DFT results

crystal, symmetry, case, theory, result, experimental value
ordered Mg₀.₄Zn₀.₆O, "R3m, no. 160", "Mn_Zn center (site 3 of 3), doped with 11.1% manganese", PBEsol, lattice parameter a 3.235 Å; cell parameter along the c axis 39.49 Å; average distance from the dopant site to its 4 nearest neighbors 2.015 Å; lattice volume change on a per-atom basis 0.541 %, -
NbSn₂S₆, "P-3m1, no. 164", "In_Sn center, doped with 25% indium", PBE+D3(BJ), lattice parameter a 3.547 Å; cell parameter along the c axis 17.29 Å; average distance from the dopant site to its 6 nearest neighbors 2.589 Å; lattice volume change on a per-atom basis -0.551 %, -
WMo₂Si₆, "C222, no. 21", "Al_Si center (next to 2 Mo, 5 Si and 3 W), doped with 4.17% aluminum", PBE, lattice parameter a 4.633 Å; unit-cell parameter b 8.017 Å; cell parameter along the c axis 6.603 Å; average distance from the dopant site to its 10 nearest neighbors 2.648 Å; lattice volume change on a per-atom basis 0.441 %, -
GeBi2Te4, -, "Cd substituting for Bi in a sheet, under +1% of biaxial strain in its plane, 1 in 8", PBEsol, lattice parameter a 4.336 Å; height difference Δz between the highest and lowest atoms 10.78 Å; average distance from the dopant site to its 6 nearest neighbors 3.085 Å; change in the in-plane area per atom 0.000 %, -
CuAu-I-type GaAs₀.₅Sb₀.₅, -, "Sn_Sb center, +2.4% equibiaxial strain parallel to (001), Sn doping level 12.5%", PBEsol, lattice parameter a 4.278 Å; cell parameter along the c axis 5.745 Å; average distance from the dopant site to its 4 nearest neighbors 2.599 Å; lattice volume change on a per-atom basis 0.139 %, -
fluorite MgF₂, "Fm-3m, no. 225", -, PBE, lattice parameter a 5.004 Å; volumetric mass density 3.303 g cm⁻³; ⟨d_NN⟩ 2.167 Å; avg. distance from Mg to its 8 NNs 2.167 Å, "MgF2 (sellaite, P42/mnm): density 3.15 g/cm³ (specific gravity)"
Ge₅Si₇, "P3m1, no. 156", -, PBEsol, lattice parameter a 3.900 Å; cell parameter along the c axis 19.31 Å, -
Al₂Cu, "P-3m1, no. 164", -, PBE, lattice parameter a 2.876 Å; cell parameter along the c axis 6.223 Å, -
SnWS₂Se₂, "P-6m2, no. 187", -, rVV10, lattice parameter a 3.241 Å; cell parameter along the c axis 14.65 Å; volumetric mass density 6.536 g cm⁻³; ⟨d_NN⟩ 2.783 Å; avg. distance from W to its 6 NNs 2.446 Å; avg. distance from Sn to its 6 NNs 3.119 Å, -
Ge₂SiN₄, "Imma, no. 74", "Sb_Ge center (6-fold site), sublattice concentration 1/8", PBEsol, lattice parameter a 5.733 Å; unit-cell parameter b 5.819 Å; cell parameter along the c axis 8.158 Å; average distance from the dopant site to its 6 nearest neighbors 2.077 Å, -
GaAlAs2, Pmn21, "Sn substituting for Al, 1 in 8", PBE, lattice parameter a 4.091 Å; unit-cell parameter b 7.079 Å; cell parameter along the c axis 6.712 Å; average distance from the dopant site to its 4 nearest neighbors 2.676 Å; lattice volume change on a per-atom basis 2.188 %, -
Sn₆Ge₃Si₅, "P1, no. 1", "Mg_Sn center (site 5 of 6), sublattice concentration 1/12", r2SCAN, lattice parameter a 4.053 Å; unit-cell parameter b 9.663 Å; cell parameter along the c axis 10.33 Å; average distance from the dopant site to its 4 nearest neighbors 2.738 Å; lattice volume change on a per-atom basis -1.028 %, -
Sb₂Se₃, "Pnma, no. 62", "Br_Se center (2-fold site), sublattice concentration 1/24", PBE+D3(BJ), lattice parameter a 11.62 Å; unit-cell parameter b 4.029 Å; cell parameter along the c axis 11.33 Å; average distance from the dopant site to its 2 nearest neighbors 2.924 Å; lattice volume change on a per-atom basis 0.779 %, -
CoNiSi₄, "P4/mmm, no. 123", "As_Si center, -1% equibiaxial strain parallel to (001), As doping level 25%", PBEsol, lattice parameter a 3.733 Å; cell parameter along the c axis 5.672 Å; average distance from the dopant site to its 4 nearest neighbors 2.373 Å; lattice volume change on a per-atom basis 4.791 %, -
ordered Sn₀.₅Ge₀.₅C, "P3m1, no. 156", "Ga_Ge center (site 2 of 2), sublattice concentration 1/8", PBE, lattice parameter a 3.430 Å; cell parameter along the c axis 11.27 Å; average distance from the dopant site to its 4 nearest neighbors 2.102 Å; lattice volume change on a per-atom basis 0.247 %, -
CdSnSeTe, "R3m, no. 160", -, PBE, lattice parameter a 4.325 Å; cell parameter along the c axis 20.89 Å, -